{"compound": "amorphous oxide of In and Ga in the atomic ratio 1:5", "system": "O atom (bonded to 2 In and 1 Ga at 1.82 to 2.20 Å), sample 7, generated by quenching, no defect introduced", "method": "r2SCAN with semicore states", "remark": "such values missed their lab check; a learned potential made the glass", "¹⁷O quadrupole coupling constant (C_Q) [MHz]": -3.36}
{"compound": "a-InGaZnO (In:Ga:Zn = 1:3:6)", "system": "O atom (bonded to 1 Ga and 3 Zn; 3.39 Å from the defect) at an O vacancy holding one H (charge +1; as H on metal; the missing O was bonded to 4 Zn; nearest metals Zn at 2.0 Å, Zn at 2.0 Å, Zn at 2.9 Å, Zn at 2.9 Å and Zn at 3.3 Å)", "method": "HSE06 on r2SCAN geometries", "remark": "such values missed their lab check; a learned potential made the glass", "¹⁷O quadrupole coupling constant (C_Q) [MHz]": 3.19}
{"compound": "amorphous oxide of Ga and Zn in the atomic ratio 1:1", "system": "O atom (bonded to 1 Ga and 3 Zn; 2.82 Å from the defect) at an O vacancy holding one H (charge +1; as H on metal; the missing O was bonded to 2 Ga and 1 Zn; nearest metals Ga at 1.5 Å, Ga at 2.1 Å, Zn at 2.3 Å, Ga at 3.3 Å and Ga at 3.4 Å)", "method": "r2SCAN", "remark": "such values missed their lab check; a learned potential made the glass", "¹⁷O quadrupole coupling constant (C_Q) [MHz]": -3.56, "asymmetry ηQ of the quadrupole coupling tensor": 0.08}
{"compound": "a-InGaZnO (In:Ga:Zn = 3:2:1)", "system": "O atom (bonded to 3 In and 1 Zn; 3.93 Å from the defect) at an O vacancy with one H 2.3 Å away (charge -1; as H on metal; the missing O was bonded to 2 In and 2 Ga; the metals nearest to the vacant site are In at 1.8 Å, Ga at 2.2 Å, In at 2.4 Å, Ga at 2.4 Å and In at 2.8 Å)", "method": "r2SCAN", "remark": "such values missed their lab check; a learned potential made the glass; metals trap two of the electrons, and in HSE06 such forms are almost never as stable as charge +1", "¹⁷O quadrupole coupling constant (C_Q) [MHz]": 1.50, "asymmetry ηQ of the quadrupole coupling tensor": 0.52}
{"compound": "amorphous oxide of Ga and Zn in the atomic ratio 2:1", "system": "O atom (bonded to 2 Ga and 1 Zn; 3.00 Å from the defect) at an O vacancy (charge 0; the missing O was bonded to 3 Ga; nearest metals Ga at 1.4 Å, Ga at 2.2 Å, Ga at 2.8 Å, Zn at 3.3 Å and Ga at 3.3 Å)", "method": "LAK on r2SCAN geometries", "remark": "such values missed their lab check; a learned potential made the glass", "¹⁷O quadrupole coupling constant (C_Q) [MHz]": 3.44}
{"compound": "a-InGaZnO (In:Ga:Zn = 3:1:1)", "system": "O atom (bonded to 4 In at 2.10 to 2.29 Å), sample 6, generated by quenching, no defect introduced", "method": "LAK on r2SCAN geometries", "remark": "such values missed their lab check; a learned potential made the glass", "¹⁷O quadrupole coupling constant (C_Q) [MHz]": 2.24}
{"compound": "a-InGaZnO (In:Ga:Zn = 1:1:4)", "system": "O atom (bonded to 1 In, 1 Ga and 2 Zn; to 1 Ga and 3 Zn without the defect; 2.77 Å from the defect) at interstitial H (charge -1; as H on metal; nearest metals Zn at 1.6 Å, Zn at 1.7 Å, Ga at 3.0 Å, Ga at 3.1 Å and Zn at 3.6 Å)", "method": "LAK on r2SCAN geometries", "remark": "such values missed their lab check; a learned potential made the glass; usually not the lowest form at this charge", "¹⁷O quadrupole coupling constant (C_Q) [MHz]": -3.13}
{"compound": "amorphous oxide of In and Ga in the atomic ratio 1:2", "system": "O atom (bonded to 3 Ga at 1.85 to 1.92 Å), sample 4, generated by quenching, no defect introduced", "method": "r2SCAN with semicore states", "remark": "such values missed their lab check; a learned potential made the glass", "¹⁷O quadrupole coupling constant (C_Q) [MHz]": 6.57}
{"compound": "a-InGaZnO (In:Ga:Zn = 1:2:1)", "system": "O atom (bonded to 1 In and 2 Ga; 3.48 Å from the defect) at interstitial H (charge -1; as a hydroxyl; nearest metals Ga at 2.5 Å, Ga at 2.5 Å, Ga at 2.8 Å, In at 2.8 Å and In at 3.0 Å)", "method": "LAK on r2SCAN geometries", "remark": "such values missed their lab check; a learned potential made the glass; it may ionize in a larger cell; metals trap two of the electrons, and in HSE06 such forms are almost never as stable as charge +1; includes a lasting rearrangement of the glass", "¹⁷O quadrupole coupling constant (C_Q) [MHz]": 5.57}
{"compound": "amorphous In-Ga-Zn oxide (In:Ga:Zn = 5:1:6)", "system": "O atom (bonded to 1 In, 1 Ga and 2 Zn; 2.58 Å from the defect) at interstitial H (charge -1; as H on metal; nearest metals In at 1.9 Å, In at 2.1 Å, Zn at 2.7 Å, Zn at 2.9 Å and In at 3.1 Å)", "method": "HSE06 on r2SCAN geometries", "remark": "such values missed their lab check; a learned potential made the glass; usually not the lowest form at this charge", "¹⁷O quadrupole coupling constant (C_Q) [MHz]": -4.03}
{"compound": "amorphous oxide of In and Zn in the atomic ratio 2:1", "system": "O atom (bonded to 2 In and 2 Zn; 3.14 Å from the defect) at an O vacancy with one H 3.3 Å away (charge -1; as H on metal; the missing O was bonded to 3 In and 1 Zn; the metals nearest to the vacant site are In at 1.8 Å, In at 1.9 Å, In at 2.0 Å, In at 3.4 Å and In at 3.5 Å)", "method": "HSE06 on r2SCAN geometries", "remark": "such values missed their lab check; a learned potential made the glass; metals trap two of the electrons, and in HSE06 such forms are almost never as stable as charge +1; the sign means little, as η is near 1", "¹⁷O quadrupole coupling constant (C_Q) [MHz]": 2.15}
{"compound": "amorphous In-Zn oxide (In:Zn = 1:5)", "system": "O atom (bonded to 4 Zn; 3.32 Å from the defect) at an O vacancy with one H 2.6 Å away (charge +1; as H on metal; the missing O was bonded to 1 In and 3 Zn; the metals nearest to the vacant site are Zn at 2.4 Å, Zn at 2.6 Å, Zn at 2.7 Å, In at 2.9 Å and Zn at 3.1 Å)", "method": "r2SCAN", "remark": "such values missed their lab check; a learned potential made the glass; includes a lasting rearrangement of the glass", "¹⁷O quadrupole coupling constant (C_Q) [MHz]": 2.53, "asymmetry ηQ of the quadrupole coupling tensor": 0.74}
{"compound": "amorphous-phase Ga₂O₃", "system": "O atom (bonded to 3 Ga; 2.58 Å from the defect) at interstitial H (charge -1; as H on metal; nearest metals Ga at 1.6 Å, Ga at 1.8 Å, Ga at 2.8 Å, Ga at 2.9 Å and Ga at 3.0 Å)", "method": "HSE06 on r2SCAN geometries", "remark": "such values missed their lab check; a learned potential made the glass; usually not the lowest form at this charge", "¹⁷O quadrupole coupling constant (C_Q) [MHz]": 6.53}
{"compound": "a-InGaZnO (In:Ga:Zn = 10:1:1)", "system": "O atom (bonded to 3 In and 1 Ga; 2.65 Å from the defect) at interstitial H (charge -1; as H on metal; nearest metals Zn at 1.9 Å, Ga at 2.0 Å, In at 2.1 Å, In at 3.1 Å and In at 3.1 Å)", "method": "LAK on r2SCAN geometries", "remark": "such values missed their lab check; a learned potential made the glass; usually not the lowest form at this charge", "¹⁷O quadrupole coupling constant (C_Q) [MHz]": 1.99}
{"compound": "amorphous oxide of In and Ga in the atomic ratio 3:1", "system": "O atom (bonded to 3 In; 3.72 Å from the defect) at interstitial H (charge -1; as H on metal; nearest metals In at 1.9 Å, In at 2.0 Å, Ga at 2.7 Å, In at 3.2 Å and In at 3.2 Å)", "method": "r2SCAN", "remark": "such values missed their lab check; a learned potential made the glass; usually not the lowest form at this charge; includes a lasting rearrangement of the glass", "¹⁷O quadrupole coupling constant (C_Q) [MHz]": 4.32, "asymmetry ηQ of the quadrupole coupling tensor": 0.70}
{"compound": "amorphous oxide of Ga and Zn in the atomic ratio 5:1", "system": "O atom (bonded to 3 Ga; 2.83 Å from the defect) at an O vacancy holding two H (charge +2; as one H on metal and a hydroxyl; the missing O was bonded to 3 Ga; nearest metals Ga at 1.8 Å, Ga at 1.8 Å, Ga at 2.5 Å, Ga at 3.3 Å and Ga at 3.4 Å)", "method": "HSE06 on r2SCAN geometries", "remark": "such values missed their lab check; a learned potential made the glass", "¹⁷O quadrupole coupling constant (C_Q) [MHz]": 6.55}
{"compound": "amorphous oxide of In and Zn in the atomic ratio 1:2", "system": "O atom (bonded to 2 In and 2 Zn at 1.89 to 2.13 Å), sample 7, generated by quenching, no defect introduced", "method": "LAK on r2SCAN geometries", "remark": "such values missed their lab check; a learned potential made the glass", "¹⁷O quadrupole coupling constant (C_Q) [MHz]": 2.28}
{"compound": "amorphous oxide of In and Ga in the atomic ratio 1:1", "system": "O atom (bonded to 2 In and 1 Ga; 2.72 Å from the defect) at an O vacancy (charge 0; the missing O was bonded to 3 Ga; nearest metals Ga at 1.5 Å, Ga at 1.6 Å, Ga at 2.4 Å, In at 3.4 Å and Ga at 3.4 Å)", "method": "LAK on r2SCAN geometries", "remark": "such values missed their lab check; a learned potential made the glass", "¹⁷O quadrupole coupling constant (C_Q) [MHz]": 5.57}
{"compound": "a-InGaZnO (In:Ga:Zn = 2:1:3)", "system": "O atom (bonded to 3 In; 3.31 Å from the defect) at an O vacancy (charge +2; the missing O was bonded to 2 In and 2 Zn; nearest metals In at 2.4 Å, In at 2.4 Å, Zn at 2.6 Å, Zn at 3.4 Å and Zn at 3.5 Å)", "method": "HSE06 on r2SCAN geometries", "remark": "such values missed their lab check; a learned potential made the glass", "¹⁷O quadrupole coupling constant (C_Q) [MHz]": 6.40}
{"compound": "amorphous oxide of In and Zn in the atomic ratio 1:1", "system": "O atom (bonded to 3 In and 1 Zn; 3.64 Å from the defect) at interstitial H (charge -1; as a hydroxyl; nearest metals Zn at 2.3 Å, In at 2.5 Å, Zn at 2.5 Å, Zn at 2.7 Å and In at 3.0 Å)", "method": "LAK on r2SCAN geometries", "remark": "such values missed their lab check; a learned potential made the glass; it may ionize in a larger cell; metals trap two of the electrons, and in HSE06 such forms are almost never as stable as charge +1; includes a lasting rearrangement of the glass; the sign means little, as η is near 1", "¹⁷O quadrupole coupling constant (C_Q) [MHz]": 1.57}
{"compound": "amorphous InGaZnO4 of low density (5.53 g/cm³)", "system": "O atom (bonded to 1 In, 1 Ga and 2 Zn; 2.74 Å from the defect) at two interstitial H from a split H2 (charge 0; as one H on metal and a hydroxyl; the metals nearest to either H are Zn at 1.6 Å, Ga at 2.4 Å, Zn at 2.5 Å, Ga at 2.6 Å and Zn at 2.7 Å)", "method": "HSE06 on r2SCAN geometries", "remark": "such values missed their lab check; a learned potential made the glass", "¹⁷O quadrupole coupling constant (C_Q) [MHz]": -3.39}
{"compound": "a-InGaZnO (In:Ga:Zn = 2:3:1)", "system": "O atom (bonded to 1 In, 2 Ga and 1 Zn; 2.42 Å from the defect) at an O vacancy (charge 0; the missing O was bonded to 1 In and 2 Ga; nearest metals Ga at 1.6 Å, Ga at 1.6 Å, In at 2.3 Å, Ga at 3.5 Å and Ga at 3.8 Å)", "method": "HSE06 on r2SCAN geometries", "remark": "such values missed their lab check; a learned potential made the glass", "¹⁷O quadrupole coupling constant (C_Q) [MHz]": 1.41}
{"compound": "amorphous-phase In₂O₃", "system": "O atom (of a hydroxyl; neighbours In at 2.10 Å (which has 6 O), In at 2.27 Å (6 O), In at 2.48 Å (7 O); H at 0.973 Å; 0.97 Å from the defect) at interstitial H (charge +1; as a hydroxyl; nearest metals In at 2.4 Å, In at 2.4 Å, In at 2.5 Å, In at 2.7 Å and In at 3.5 Å)", "method": "HSE06 on r2SCAN geometries", "remark": "such values missed their lab check; a learned potential made the glass; the structure isn't a minimum in HSE06", "¹⁷O quadrupole coupling constant (C_Q) [MHz]": -5.65, "asymmetry ηQ of the quadrupole coupling tensor": 0.68}
{"compound": "amorphous In-Ga-Zn oxide (In:Ga:Zn = 1:1:2)", "system": "O atom (bonded to 1 In and 3 Zn at 1.90 to 2.17 Å), defect-free, quenched sample 8", "method": "LAK on r2SCAN geometries", "remark": "such values missed their lab check; a learned potential made the glass", "¹⁷O quadrupole coupling constant (C_Q) [MHz]": -0.85}
{"compound": "a-InGaZnO (In:Ga:Zn = 1:4:1)", "system": "O atom (bonded to 1 In and 3 Ga at 1.95 to 2.30 Å), sample 5, generated by quenching, no defect introduced", "method": "LAK on r2SCAN geometries", "remark": "such values missed their lab check; a learned potential made the glass", "¹⁷O quadrupole coupling constant (C_Q) [MHz]": 1.98}
{"compound": "amorphous oxide of In and Zn in the atomic ratio 5:1", "system": "O atom (bonded to 4 In at 2.05 to 2.30 Å), sample 3, generated by quenching, no defect introduced", "method": "r2SCAN with semicore states", "remark": "such values missed their lab check; a learned potential made the glass", "¹⁷O quadrupole coupling constant (C_Q) [MHz]": 2.21}
{"compound": "a-InGaZnO (In:Ga:Zn = 5:1:3)", "system": "O atom (bonded to 1 In, 1 Ga and 1 Zn; 2.80 Å from the defect) at interstitial H (charge -1; as H on metal; nearest metals In at 1.8 Å, In at 1.9 Å, Zn at 2.8 Å, Ga at 2.9 Å and Zn at 3.2 Å)", "method": "HSE06 on r2SCAN geometries", "remark": "such values missed their lab check; a learned potential made the glass; usually not the lowest form at this charge", "¹⁷O quadrupole coupling constant (C_Q) [MHz]": 4.31}
{"compound": "amorphous oxide of In and Zn in the atomic ratio 1:3", "system": "O atom (bonded to 1 In and 3 Zn; 2.91 Å from the defect) (the lower in coupling of 2 such) at an O vacancy holding two H (charge 0; as two H on metals; the missing O was bonded to 4 Zn; nearest metals Zn at 1.7 Å, Zn at 2.0 Å, Zn at 2.5 Å, Zn at 3.1 Å and Zn at 3.4 Å)", "method": "LAK on r2SCAN geometries", "remark": "such values missed their lab check; a learned potential made the glass; includes a lasting rearrangement of the glass", "¹⁷O quadrupole coupling constant (C_Q) [MHz]": 1.10}